Computed values

r2SCAN with HSE06 band edges predicts that F on Ge's site in zinc-blende GeSi in F-43m (remark: unreliable, as a larger cell changes the relaxation energy greatly) has an average phonon energy for hole capture in charge state -1 of 24 meV.